ZnZr5 (space group P-62m) by HSE (remark: without LO-TO splitting) → highest optical phonon frequency at Γ 206 1/cm
SrZnO2 (space group R-3m), +1% biaxial strain in the (10-10) plane by GGA-PBEsol (remark: without LO-TO splitting) → highest optical phonon frequency at Γ 747 1/cm
Ta2W2Ir (space group I4/mmm) by PET-OMat-S (machine-learned potential) (remark: without LO-TO splitting) → highest optical phonon frequency at Γ 197 1/cm
Mg3O4Zn (space group Imm2) by GGA-PBEsol (remark: without LO-TO splitting) → highest optical phonon frequency at Γ 552 1/cm